First-principles data

[HSE] KSi2As2 (space group Immm): theoretical energy band gap = 1.32 eV